Calculated properties

ZrRuSi2 (space group Pmc21) / PBE / E_f: -0.53 eV per atom
Au2CdInSn (space group P-6m2) / PBE / average volume per atom: 24.1 A^3/atom
GaTlPAs (space group Pmm2) / AM05 / lowest ω_opt(Γ) (< 0 if imaginary): 49.71 cm-1
NaLiNi4O6 (space group P-3m1) / PBE / theoretical density: 5.347 g/cm^3 / nearest-neighbor distance averaged over all atoms: 2.043 Å / unit-cell parameter a: 2.950 Å / lattice parameter c: 14.86 Å / ⟨dNN⟩ (Ni site, 6-fold coordination): 2.044 Å
GeSSe (space group P3m1) / LDA / B0: 47 GPa
C (carbon), free-standing 2D crystal / PBE (remark: without LO-TO splitting) / ω_max(Γ): 1572 cm-1
TiZrMgO5 (space group Amm2) / SCAN / average volume per atom: 12.4 A^3/atom
MgZnO2 (space group P3m1), +1% biaxial strain in the (0001) plane / WC / E_strained − E_unstrained: 1.218 meV per atom / ⟨σ∥⟩ (tension positive): 1.453 GPa
ordered In0.5Ga0.5P0.5Sb0.5 (space group R3m), constrained to the InGaAsSb lattice / optB88-vdW (remark: without LO-TO splitting) / ω_max(Γ): 293 cm-1
Mg2SO (space group P4/mmm), -0.5% (001) biaxial strain / BLYP / average volume per atom: 14.6 A^3/atom
ordered SrZr0.5Ti0.5O3 (space group P4/mmm), constrained to the Ba2ZrTiO6 lattice / PBE / calculated direct band gap: 2.039 eV
polar orthorhombic zirconium dioxide, under uniaxial strain of +3% in the [010] direction, other dimensions fixed / HSE06@PBE / calculated energy band gap: 5.72 eV [experimental value: unstrained ZrO2 (phase not stated): band gap = 5.8 eV (indirect)]
SrBiCuS3 (space group Cmcm) / AM05 (remark: doubtful) / me*: 0.38 m₀
ordered In0.25Al0.75Sb (space group Pm), external pressure of 0.5 GPa / LDA (remark: doubtful) / me*: 0.15 m₀
ZnIn2Se4 (space group Aem2), +2.4% biaxial strain in the (001) plane / PBEsol / me*: 0.10 m₀
MnFeNi2 (space group I-4m2) / RPBE / near-Fermi-level density of states (DOS, window half-width ≈ 0.2 eV): 0.710 states/eV per atom / average Fermi velocity: 3.067 10⁵ m/s / electron spin polarization in an energy window around EF: -28.91 % / largest local magnetic moment (spin contribution): 3.184 μ_B
TiV2NbO8 (space group C2/m), +2.4% biaxial strain in the (010) plane / PBEsol / magnetic moment per atom: 0.25 Bohr magnetons per atom
ordered W0.5Mo0.5SeTe (space group P-6m2), -1.5% (0001) biaxial strain / PBE+D3(BJ) / average volume per atom: 21.4 A^3/atom
CuAg2Co3 (space group P3m1), under biaxial strain of +1.6% in the (0001) plane, other dimensions fixed / PBE / magnetic moment per atom: 0.82 Bohr magnetons per atom
calcite-type lutetium borate, constrained to the InBO3 lattice / PBE / calculated energy band gap: 5.34 eV
MoSSe, free-standing 2D crystal / r2SCAN (remark: doubtful) / IP: 6.20 eV
AlIn3SbAs3 (space group R3m) / MACE-MPA-0 (machine-learned potential) / average volume per atom: 29.5 A^3/atom
ferroelectric orthorhombic hafnia / PBEsol / unit-cell parameter a: 5.205 Å / lattice parameter b: 4.998 Å / lattice parameter c: 5.021 Å / theoretical density: 10.70 g/cm^3 / nearest-neighbor distance averaged over all atoms: 2.054 Å / shortest interatomic distance involving Hf: 2.026 Å [experimental value: HfO2 (tetragonal, P42/nmc): density = 10.01 g/cm³ (high-temperature phase)]
Pd2Mn (space group Pnma), uniaxial [001] strain of +1% / PBEsol / unit-cell parameter a: 5.402 Å / lattice parameter b: 3.902 Å / lattice parameter c: 8.120 Å / theoretical density: 10.39 g/cm^3 / nearest-neighbor distance averaged over all atoms: 2.657 Å / shortest Pd–neighbor distance in the first coordination shell: 2.647 Å